tetragonal PbPr2S4 (I-42d); Boltzmann equation in r2SCAN+rVV10; proportion of κ_L due to wave-like phonon tunnelling at 300 K (Boltzmann equation, r2SCAN): 22.62 %; ratio of maximum to minimum directional lattice thermal conductivity at 300 K from the Boltzmann transport equation with the r2SCAN functional: 1.00; lattice thermal conductivity along the least conductive direction at 300 K (BTE, r2SCAN): 1.16 W/(m·K); mean relative phonon linewidth at 300 K (BTE, r2SCAN): 3.85 %; direction-averaged lattice thermal conductivity κ_L at 300 K from dispersion-corrected r2SCAN: 1.16 W/(m·K)
trigonal SrZrTeO6 (P312); r²SCAN; ρ_calc: 4.99 g/cc; E_hull (compound itself excluded from the hull): 25 meV atom⁻¹; E_coh: 5.51 eV/atom